Calculated properties

We ran DFT-PBE on PbSi₄C₅ (space group R3m, No. 160) (+0.5% uniaxial strain parallel to [0001]) and found that its V/N is 12.0 Å³ per atom.